DFT results

Calculations on Mg6Ni3Fe2O12 [C2] (element: Fe) with PBEsol+U+V yield a mean Hubbard parameter U from linear-response calculations of 5.65 eV, a metal–ligand Hubbard ⟨V⟩ (LR) of 0.86 eV and a d character of the VBM (PBEsol+U+V) of 13 %.

Calculations on tetragonal Fe13Zr2O20 [I-4, no. 82] (element: Fe) with PBEsol+U+V yield a mean Hubbard parameter U from linear-response calculations of 6.81 eV, a metal–ligand Hubbard ⟨V⟩ (LR) of 0.99 eV and a d character of the VBM (PBEsol+U+V) of 24 %.

With PBEsol+U+V, we obtain for orthorhombic K2CuCo2(SH)S3 [Aem2, no. 39] (element: Co) a mean Hubbard parameter U from linear-response calculations of 6.34 eV, a metal–ligand Hubbard ⟨V⟩ (LR) of 0.42 eV and a d character of the VBM (PBEsol+U+V) of 43 %.

Calculations on orthorhombic K3OsNb2O9 [Cmcm, no. 63] (element: Os) with PBEsol+U+V yield a mean Hubbard parameter U from linear-response calculations of 4.84 eV, a metal–ligand Hubbard ⟨V⟩ (LR) of 1.47 eV and a d character of the VBM (PBEsol+U+V) of 31 %.